Computed values

We ran optPBE-vdW on NiCu6Zn (space group P4/mmm) (-0.75% biaxial strain in the (001) plane) and found that its volume is 12.2 Å³ per atom.
When BH₅Hg (space group C2/c, no. 15) is calculated with SevenNet-l3i5 (machine-learned potential), the volume is 10.7 Å³ per atom.